Calculated properties

PBEsol gives the tetragonal CaAl2Te4 (100) surface (P4/nbm, No. 125) (4.0 Å thick film) a surface energy γ of 0.23 J/m2. MACE-MPA-0 (machine-learned potential) predicts that the monoclinic TiCo2NiSi2 (010) surface (P21/m, No. 11) (5.4 Å thick film) has a surface energy γ of 2.30 J/m2. optPBE-vdW predicts that the tetragonal Pd2ZnIn2 (100) surface (P4/mbm, No. 127) (6.9 Å thick film) (remark: doubtful: it includes the strain energy of another functional's geometry) has a surface energy γ of 1.15 J/m2. AM05 predicts that the tetragonal Ba2O (100) surface (P4/nmm, No. 129) (5.1 Å thick film) (remark: doubtful: it includes the strain energy of another functional's geometry) has a surface energy γ of 0.35 J/m2. SevenNet-0 (machine-learned potential) gives the (010) surface of LaCoAl (C2/m) (4.4 Å film) a surface energy γ of 1.07 J/m2. r²SCAN+SOC gives the tetragonal Fr2RbNbTe4 (100) surface (I-42m, No. 121) (9.2 Å thick film) (remark: doubtful: it includes the strain energy of another functional's geometry) a surface energy γ of 0.14 J/m2. LDA gives the (001) surface of CrCo (Pmma) (17.2 Å film) (remark: doubtful: it includes the strain energy of another functional's geometry) a surface energy γ of 3.56 J/m2. r²SCAN gives the α-Po (311) surface (7.0 Å thick film) a surface energy γ of 0.28 J/m2. r²SCAN predicts that the monoclinic Ba2SrSn2Sb4 (010) surface (C2/m, No. 12) (8.0 Å thick film) has a surface energy γ of 0.45 J/m2. MACE-MPA-0 (machine-learned potential) gives the tetragonal BaPt2Ga2 (100) surface (P4/nmm, No. 129) (6.7 Å thick film) a surface energy γ of 0.69 J/m2. MACE-MPA-0 (machine-learned potential) gives the tetragonal ordered Hf0.8Ti0.2C (100) surface (I4/m, No. 87) (3.6 Å thick film) a surface energy γ of 2.64 J/m2. HSE06 gives the (110) surface of NbPt2 (Immm) (6.8 Å film) (remark: doubtful: it includes the strain energy of another functional's geometry) a surface energy γ of 1.95 J/m2. optB88-vdW gives the tetragonal ZrTaIr2 (110) surface (P4/mmm, No. 123) (10.5 Å thick film) (remark: doubtful: it includes the strain energy of another functional's geometry) a surface energy γ of 2.57 J/m2. r²SCAN gives the rhombohedral ScZr2Rh4Zn (11-20) surface (R-3m, No. 166) (4.5 Å thick film) a surface energy γ of 1.67 J/m2. r²SCAN gives the tetragonal CaMnRhP2 (100) surface (I-4m2, No. 119) (5.9 Å thick film) (remark: doubtful: it includes the strain energy of another functional's geometry) a surface energy γ of 1.26 J/m2. BEEF-vdW predicts that the monoclinic Nb3WMo2 (010) surface (Cm, No. 8) (9.6 Å thick film) (remark: doubtful: it includes the strain energy of another functional's geometry) has a surface energy γ of 3.25 J/m2. r²SCAN predicts that the (100) surface of Hf2Zr3Rh3 (Immm) (8.5 Å film) has a surface energy γ of 2.11 J/m2. PET-OMat-S (machine-learned potential) predicts that the tetragonal PrFeSi (100) surface (P4/nmm, No. 129) (4.0 Å thick film) has a surface energy γ of 1.31 J/m2. HSE06 predicts that the (010) surface of Sn6AsTe3S2 (C2/m) (12.7 Å film) (remark: doubtful: it includes the strain energy of another functional's geometry) has a surface energy γ of 0.13 J/m2. r²SCAN predicts that the (100) surface of V2Mo5 (C2/m) (9.6 Å film) has a surface energy γ of 3.41 J/m2. SOGGA predicts that the monoclinic Co3Ag2Al (100) surface (C2/m, No. 12) (8.1 Å thick film) (remark: doubtful: it includes the strain energy of another functional's geometry) has a surface energy γ of 2.00 J/m2. MACE-MPA-0 (machine-learned potential) gives the tetragonal Zr8Au (001) surface (I4/mmm, No. 139) (4.2 Å thick film) a surface energy γ of 1.43 J/m2. PET-OMat-S (machine-learned potential) predicts that the tetragonal MnFe2Ni (100) surface (I4/mmm, No. 139) (3.5 Å thick film) has a surface energy γ of 2.29 J/m2. HISS+SOC predicts that the orthorhombic Ni2SnSb (100) surface (Pmmn, No. 59) (11.9 Å thick film) (remark: doubtful: it includes the strain energy of another functional's geometry) has a surface energy γ of 1.35 J/m2. PET-OMat-S (machine-learned potential) predicts that the monoclinic Ag3Al5 (010) surface (Cm, No. 8) (5.8 Å thick film) has a surface energy γ of 0.84 J/m2. SevenNet-0 (machine-learned potential) gives the monoclinic Ba2Bi2O2Te3 (010) surface (C2/m, No. 12) (4.3 Å thick film) a surface energy γ of 0.24 J/m2. PBEsol gives the tetragonal Ag3CuAl3 (110) surface (I4mm, No. 107) (6.3 Å thick film) a surface energy γ of 1.07 J/m2. BLYP gives the tetragonal Mg2Ag2In (100) surface (P4/mbm, No. 127) (11.3 Å thick film) (remark: doubtful: it includes the strain energy of another functional's geometry) a surface energy γ of 0.44 J/m2. HSE06 predicts that the hexagonal Sc4GaGeC2 (11-20) surface (P-6m2, No. 187) (4.9 Å thick film) (remark: doubtful: it includes the strain energy of another functional's geometry) has a surface energy γ of 1.58 J/m2. r²SCAN+SOC predicts that the trigonal Nb2W3Mo4 (11-20) surface (P-3m1, No. 164) (6.7 Å thick film) (remark: doubtful: it includes the strain energy of another functional's geometry) has a surface energy γ of 3.20 J/m2. LDA gives the orthorhombic IrB (010) surface (Pnma, No. 62) (7.7 Å thick film) (remark: doubtful: it includes the strain energy of another functional's geometry) a surface energy γ of 2.60 J/m2. HSE06 gives the hexagonal ZrNb3N4 (11-20) surface (P-6m2, No. 187) (7.5 Å thick film) (remark: doubtful: it includes the strain energy of another functional's geometry) a surface energy γ of 2.73 J/m2.